When La4IrTeS2 (space group P2/m) is calculated with r2SCAN+rVV10, the average Bader volume of La is 22.8 Å³, the average Bader volume of Ir is 35.0 Å³, the average Bader volume of Te is 38.6 Å³ and the average Bader volume of S is 29.9 Å³.

When Ca₂La₄As₃N₂ (space group I4/mmm) is calculated with r2SCAN+rVV10, the average Bader volume of Ca is 16.0 Å³, the average Bader volume of La is 22.1 Å³, the average Bader volume of As is 42.5 Å³ and the average Bader volume of N is 17.4 Å³.

We ran r2SCAN meta-GGA on TiMnPd2 (space group I4/mmm) and found that its average Bader volume of Ti is 10.2 Å³, its average Bader volume of Mn is 12.2 Å³ and its average Bader volume of Pd is 18.9 Å³.

We ran r2SCAN+U on Sr₁₃Mn₈O₃₀ (space group P1̄) and found that its average Bader volume of Sr is 16.4 Å³, its average Bader volume of Mn is 6.6 Å³ and its average Bader volume of O is 13.8 Å³.

When C₂₄H₃₂Cl₁₂N₆O₂Pd₃ (space group P1̄) is calculated with r2SCAN+rVV10, the average Bader volume of N is 12.6 Å³, the average Bader volume of H is 4.4 Å³, the average Bader volume of Pd is 19.2 Å³, the average Bader volume of C is 9.5 Å³, the average Bader volume of O is 15.3 Å³ and the average Bader volume of Cl is 29.8 Å³.

When CoCl2·H2O (space group Pna21) is calculated with r2SCAN+U+rVV10, the average Bader volume of Co is 10.2 Å³, the average Bader volume of O is 17.1 Å³, the average Bader volume of H is 2.0 Å³ and the average Bader volume of Cl is 27.1 Å³.

We ran r2SCAN+rVV10 on Ba₂MnPt₃Sb₄ (space group P4̄m2) and found that its average Bader volume of Ba is 25.4 Å³, its average Bader volume of Mn is 15.6 Å³, its average Bader volume of Pt is 25.7 Å³ and its average Bader volume of Sb is 24.9 Å³.

When ZrAuGaAl (space group Pmmm) is calculated with r2SCAN meta-GGA, the average Bader volume of Zr is 14.5 Å³, the average Bader volume of Au is 24.7 Å³, the average Bader volume of Ga is 17.5 Å³ and the average Bader volume of Al is 13.0 Å³.

We ran r2SCAN meta-GGA on BiMg₂O₂(PO₄) (space group Pnma) and found that its average Bader volume of Bi is 20.0 Å³, its average Bader volume of Mg is 5.0 Å³, its average Bader volume of P is 2.7 Å³ and its average Bader volume of O is 15.0 Å³.

We ran r2SCAN meta-GGA on CeCo₅P₃ (space group Pnma) and found that its average Bader volume of Ce is 16.8 Å³, its average Bader volume of Co is 10.5 Å³ and its average Bader volume of P is 14.0 Å³.

We ran r2SCAN+rVV10 on Ba₂Ca₂P₂O (space group I4/mmm) and found that its average Bader volume of Ba is 28.8 Å³, its average Bader volume of Ca is 13.1 Å³, its average Bader volume of P is 39.5 Å³ and its average Bader volume of O is 15.2 Å³.

We ran r2SCAN+rVV10 on SnS (stannous sulfide) (space group Cmc2₁) and found that its average Bader volume of Sn is 23.0 Å³ and its average Bader volume of S is 26.4 Å³.

When ordered Mg₀.₅Zn₀.₅O (space group R3̄m) is calculated with r2SCAN meta-GGA, the average Bader volume of Mg is 4.7 Å³, the average Bader volume of Zn is 14.3 Å³ and the average Bader volume of O is 14.6 Å³.

When TlSc(SeO₄)₂ (space group C2/m) is calculated with r2SCAN meta-GGA, the average Bader volume of Tl is 31.1 Å³, the average Bader volume of Sc is 8.4 Å³, the average Bader volume of Se is 8.4 Å³ and the average Bader volume of O is 17.0 Å³.

When ordered In₃.₇₅Ga₀.₂₅Bi (space group P4/mmm) is calculated with r2SCAN+rVV10, the average Bader volume of In is 25.8 Å³, the average Bader volume of Ga is 22.3 Å³ and the average Bader volume of Bi is 32.1 Å³.

We ran r2SCAN+rVV10 on C2H14N2O16P4Sc2 (space group P2/c) and found that its average Bader volume of N is 11.9 Å³, its average Bader volume of H is 3.0 Å³, its average Bader volume of Sc is 8.3 Å³, its average Bader volume of C is 7.8 Å³, its average Bader volume of P is 2.8 Å³ and its average Bader volume of O is 15.9 Å³.

We ran r2SCAN+U on CsCrP₂O₇ (space group P2₁/c) and found that its average Bader volume of Cs is 33.0 Å³, its average Bader volume of Cr is 7.7 Å³, its average Bader volume of P is 2.8 Å³ and its average Bader volume of O is 15.1 Å³.

When EuDyCuS₃ (space group Pnma) is calculated with r2SCAN meta-GGA, the average Bader volume of Eu is 19.8 Å³, the average Bader volume of Dy is 15.2 Å³, the average Bader volume of Cu is 12.9 Å³ and the average Bader volume of S is 26.5 Å³.

We ran r2SCAN meta-GGA on Y2GeO4(CO3) (space group P-1) and found that its average Bader volume of Y is 12.3 Å³, its average Bader volume of Ge is 7.8 Å³, its average Bader volume of C is 2.9 Å³ and its average Bader volume of O is 13.7 Å³.

When Y2Rh4AlGe3 (space group P-4m2) is calculated with r2SCAN meta-GGA, the average Bader volume of Y is 15.3 Å³, the average Bader volume of Rh is 21.8 Å³, the average Bader volume of Al is 7.5 Å³ and the average Bader volume of Ge is 16.4 Å³.

When Ti₆CrFe₅ (space group Immm) is calculated with r2SCAN meta-GGA, the average Bader volume of Ti is 10.3 Å³, the average Bader volume of Cr is 15.8 Å³ and the average Bader volume of Fe is 17.2 Å³.

When BaAg₂SnSe₂S₂ (space group C2) is calculated with r2SCAN+rVV10, the average Bader volume of Ag is 22.1 Å³, the average Bader volume of Ba is 27.1 Å³, the average Bader volume of Sn is 18.4 Å³, the average Bader volume of Se is 31.4 Å³ and the average Bader volume of S is 28.8 Å³.

We ran r2SCAN meta-GGA on La₂Cu₃Si₅ (space group Ibam) and found that its average Bader volume of La is 20.6 Å³, its average Bader volume of Cu is 14.6 Å³ and its average Bader volume of Si is 17.6 Å³.

When CuNiMnTe₃ (space group P2₁/m) is calculated with r2SCAN+rVV10, the average Bader volume of Cu is 13.3 Å³, the average Bader volume of Ni is 13.6 Å³, the average Bader volume of Mn is 12.2 Å³ and the average Bader volume of Te is 33.0 Å³.